Simulation summary

- polar orthorhombic (Pca2_1) HfO₂, La on 12.5% of cation sites, Ti on 6.25% of cation sites, compensating O vacancies on 3.12% of O sites, stress-free, one quasi-random Hf26La4Ti2O62 cell, single domain, axis 1 the long one and 3 along the polarization as counted from fluorite: DFT (LDA) (remark: not checked against measurements; the polar phase is strongly distorted) elastic tensor component C44 64 GPa, elastic tensor component C55 55 GPa, elastic tensor component C66 83 GPa
- wurtzite ZnO with Mg on 25% of the cation sites, with the dopants filling whole columns along c, stress-free, Zn36Mg12O48 cell: r2SCAN+rVV10 (remark: not checked against measurements) static k value perpendicular to the c-axis at fixed strain 7.58, κ33 (static, fixed strain) 8.46
- substrate-free ZrO₂ film 5 cation layers thick, cut parallel to the (101) plane of the tetragonal P42/nmc crystal, indexed on a 3.6 × 3.6 × 5.2 Å cell, with 2 × (O replaced by 2 F) on each face per 45 Å² cell: r2SCAN+rVV10 (remark: not checked against measurements) surface excess stress parallel to the cell edge of length 7.19 Å (positive values indicate tension) 1.41 N/m, surface stress ⊥ 7.19 Å cell edge (+ tensile, − compressive) 2.92 N/m, absolute in-plane shear surface stress parallel to the 7.19 Å cell edge 0.02 N/m
- non-crystalline InGaZnO₄ formed by cooling at 270 kelvin per picosecond, In atom (neighbours O at 2.07, 2.08, 2.15 and 2.17 Å; nearest metal Zn at 2.91 Å; 4.4 Å from the defect) at an O vacancy (charge +1; the missing O was bonded to 2 In and 1 Ga; nearest metals In at 2.0 Å, In at 2.1 Å, Ga at 2.3 Å, Ga at 3.5 Å and In at 3.8 Å): HSE06 on r2SCAN geometries (remark: not checked against measurements; a learned potential made the glass; this method's Ga and In couplings were 30 to 70% too small in two measured radicals; the isotropic part lacks core polarization; this form is never the stable one in HSE06) isotropic part of the ¹¹⁵In hyperfine tensor 163 MHz, ¹¹⁵In hyperfine coupling tensor principal component (smallest in magnitude) 161 MHz, second-strongest principal hyperfine coupling to the indium-115 nucleus 161 MHz, principal value of A(¹¹⁵In) with the largest magnitude 168 MHz
- amorphous SiO₂ film surface with an areal OH density of 4.1/nm², reaction O-H* + MoO2Cl2 → O-MoO2Cl* + HCl at a full inhibitor layer of aniline (bound by aniline + OH* → C6H6N* + H2O; 3.4 per nm²), 1.45 nm² cell, gas at 10 Pa: transition-state theory on HSE06-D3(BJ)//r2SCAN+rVV10 (remark: not checked against measurements; one patch of a glass that a learned potential made; the slab has a lower form; with estimated vibrations) log₁₀ of the net reaction rate per surface site (s⁻¹) at 250 °C, side reactions ignored -12.1, log₁₀ of the net reaction rate per surface site (s⁻¹) at 400 °C, side reactions ignored -9.4, log₁₀ of the net reaction rate per surface site (s⁻¹) at 550 °C, side reactions ignored -7.7
- monoclinic gallium oxide (Ga₂O₃) (C2/m), brittle cleavage parallel to the (001) crystallographic plane, β-gallia-type structure, axes b < c < a, β = 104°, cut between atomic planes 0.71 Å apart, with O outermost on both sides: DFT (r2SCAN) broken-bond density 21.4 per nm², elastic stiffness C′_33 (x′_3 along the plane normal) 357 GPa
- copper interstitial in amorphous Al₂SiO₅, Fermi level at mid-gap: PBEsol on r2SCAN geometries (remark: not checked against measurements; a learned potential made the glass) charge state with the lowest formation energy 1 e
- isolated neutral La–Os atom pair, lowest electronic state found: scalar-relativistic r2SCAN highest occupied molecular orbital energy at a separation of 0.9 Å -2.77 eV, highest occupied molecular orbital energy at a separation of 1 Å -2.93 eV, highest occupied molecular orbital energy at a separation of 1.1 Å -2.84 eV, highest occupied molecular orbital energy at a separation of 1.2 Å -2.74 eV, highest occupied molecular orbital energy at a separation of 1.3 Å -2.71 eV, highest occupied molecular orbital energy at a separation of 1.4 Å -2.75 eV
- gaseous Ga(NCO)2, name: bis(isocyanato)gallium: PBE0-D3(BJ)//ωB97X-D3(BJ) (remark: not checked against measurements) vertical ionization energy 9.06 eV, first adiabatic ionization energy 8.05 eV, EA_v 2.40 eV, adiabatic electron affinity 3.08 eV, negative-ion vertical detachment energy 3.73 eV
- clean RuAl(110) surface with an adsorbed Ir_4 cluster, unreacted with the surface: r2SCAN+rVV10 (remark: this method missed its lab check; a larger cell may hold a lower, longer shape; the slab's magnetism may be an artefact) energy of the heaped or upright form less the flat-lying form 1.40 eV
- clean Si(111)-2×2 with adatoms, band of the antisymmetric P-H stretch of PH2 bonded to Si (one mode per cell) at the reacting site after the step PH3(g) → PH2* + H* (at an adatom and the nearest rest atom (bare Si and bare Si)), 1.5 nm² cell: r2SCAN+rVV10 (remark: the product may have lower forms) band position (harmonic approximation) 2360 cm-1, anharmonicity-corrected wavenumber (Morse model) 2268 cm-1, ν̃_harm with H replaced by ²H 1697 cm-1
- dissociation of adsorbed RhCl(CO)₂ into adsorbed Rh(CO)₂ and Cl on B-precovered Rh(111) (23.8 B atoms per nm²), 1.01 nm² cell: RPBE//rev-vdW-DF2 (remark: the surface itself rearranges; an adsorbed state may be short-lived; it may split as it lands; the layer has a lower arrangement that the search missed; the barrier may be too high, as the path starts above the reactants' lowest state; the saddle has no imaginary mode on a rigid slab; the layer rearranges into a lower form than its reference) Ea from the adsorbed reactant 0.00 eV
- bilayer of α-In2Se3-type Ga2Se3 (fourfold side down) sliding from AbBcA BaAcB to AbBcA CbBaC stacking, sites lettered from the bottom, anions in capitals: DFT (LDA) (remark: not checked against measurements; rough, as the gap is nearly or fully closed; a change to the β form may be easier than sliding) sliding barrier (out of AbBcA BaAcB stacking) 17.44 meV per unit cell, sliding barrier per area (out of AbBcA BaAcB stacking) 1.443 meV/Å², sliding barrier (out of AbBcA CbBaC stacking) 16.10 meV per unit cell
- C6* chain scission to CCCCC* and C* over Si-terminated NiSi₂(111), chain-C6: a chain of bare carbon atoms: harmonic transition-state theory on RPBE//rev-vdW-DF2 (remark: the surface itself rearranges; no saddle, and the path may rise further) log10 k_fwd (s⁻¹) at 200 °C -2.7, log10 k_fwd (s⁻¹) at 300 °C 0.1, log10 k_fwd (s⁻¹) at 400 °C 2.2, base-10 logarithm of the per-site reverse rate constant in s⁻¹ at 300 °C and unit coverages 10.7
- 1T-HfS₂ monolayer, free-standing, with one top-side S point vacancy and one Ti atom: HSE06+rVV10 on r2SCAN+rVV10 geometries (remark: the same calculation in r2SCAN+rVV10 missed its lab check; a site away from the opening is lower) E_sheet + E_free atom − E_sheet+atom at the most stable site 4.29 eV, energy at the most stable site relative to an adatom on the pristine sheet -0.49 eV
- cubic indium phosphide (F4̄3m), Hᵢ, charge +1, C3v symmetry, local vibrational mode: the highest of 4 found about its light atoms, mainly a stretch of P-H: HSE06 at r2SCAN's lattice (remark: further local modes may be missing) vibrational wavenumber in the harmonic approximation using a cell with 64 sites and a single k point 2413 cm-1
- P63mc ZnO containing 1.2×10²¹ cm⁻³ of Sc_Zn substitutional defects (2.78% of Zn sites), periodic array of neutral dopants, at the undoped r2SCAN lattice, no spin-orbit coupling: HSE06 on r2SCAN geometries (remark: this method missed its lab check) calculated electron-induced band gap change in the pristine host (jellium model, equal carrier density) -0.136 eV, increase in the optical gap ΔEg,opt (undoped host, equal electron density in jellium) 1.223 eV, optical mass m_opt with the donors replaced by host atoms and jellium at the same free-electron count 0.437 mₑ, intraband plasma frequency of the pure host at equal electron doping with a homogeneous neutralizing background 1.93 eV
- anatase titanium dioxide (I4₁/amd), Y(Ti)-Hᵢ pair, in its lowest form at each charge: hybrid DFT (HSE06) (remark: not checked against measurements) ΔEf (q = 0) at a hydrostatic volume change ΔV/V0 = -1.5% 321 meV, ΔEf (q = 0) at a hydrostatic volume change ΔV/V0 = +1.5% -319 meV, strain-induced shift in formation energy under -2% in-plane biaxial strain on (001), charge state q = 0 445 meV, strain-induced shift in formation energy under +2% in-plane biaxial strain on (001), charge state q = 0 -429 meV, change in defect formation energy at -1% strain under uniaxial stress along [100] for charge state 0, most favorable orientation 49 meV, change in defect formation energy at +1% strain under uniaxial stress along [100] for charge state 0, most favorable orientation -128 meV
- SiO₂/GaN (polar faces), Si atom (bonded to 4 O at 1.58 to 1.66 Å; 4.4 Å from the defect's centre; 2.4 Å into the amorphous SiO2 from the interface at the N face (000-1) of GaN) at interstitial H (charge -1; 4.0 Å into the amorphous SiO2 from the interface at the N face (000-1) of GaN) in a stack: HSE06 ΔSCF (remark: atoms' shifts narrowly missed their lab check; one small model of the interface; atoms move off their sites; the frozen core made Si's shifts 12% too large in test molecules; not converged with the cell's size) silicon 2p binding energy minus its average over the interior of the amorphous SiO₂ lacking the defect -1.39 eV
- tetragonal Au₂Sc₂Sn (P4/mbm), r2SCAN structure: HSE06 + Boltzmann transport with a constant relaxation time (remark: the same calculation in r2SCAN missed its lab check on Hall coefficients for a constant mean free path; so anisotropic that a polycrystal's value can lie far from the mean) normal Hall coefficient at 295 K (low field along a, negative for n-type conduction) -1.26 ×10⁻¹⁰ m³/C, 295 K low-field ordinary Hall coefficient (B along c, electrons negative, holes positive) 6.99 ×10⁻¹⁰ m³/C, direction-averaged ordinary low-field Hall coefficient RH at 295 K (negative for electrons) 1.49 ×10⁻¹⁰ m³/C
- the gas-phase dissociative ionization e⁻ + SnH(SiH3) → Sn(SiH3)⁺ + H + 2 e⁻: r2SCAN-D4//ωB97X-D3(BJ) (remark: not checked against measurements) thermochemical threshold Eth(0 K) 9.77 eV
- isolated neutral Zr–I atom pair, lowest electronic state found, the interaction energy over the bare nuclei's repulsion: scalar-relativistic r2SCAN (remark: not checked against measurements; r2SCAN's free Zr atom has a configuration that isn't the lowest in CCSD(T)) φ(r = 1.1 Å) 0.00644, φ(r = 1.2 Å) 0.00483, φ(r = 1.3 Å) 0.00361, φ(r = 1.4 Å) 0.00268, φ(r = 1.5 Å) 0.00195, φ(r = 1.6 Å) 0.00139
- amorphous Al₂O₃ film surface with an areal OH density of 7.2/nm², reaction [C6H4N3]* + MoO2Cl2 → Cl* + [C6H4N3]MoO2Cl at a full inhibitor layer of benzotriazole (bound by benzotriazole + OH* → C6H4N3* + H2O; 3.6 per nm²), 1.11 nm² cell: HSE06-D3(BJ)//r2SCAN+rVV10 (remark: not checked against measurements; from a constrained structure, not a true saddle; one patch of a glass that a learned potential made; the slab has a lower form; the top may be a constrained point on the way into the layer) ΔETS (vs. separated reactants) 1.50 eV, activation barrier from the adsorbed state 2.10 eV
- initially bare Cu(111), after adsorbing 6.1 H per nm², 0.66 nm² cell: r2SCAN+rVV10 N_broken (back bonds, per cell) 0.0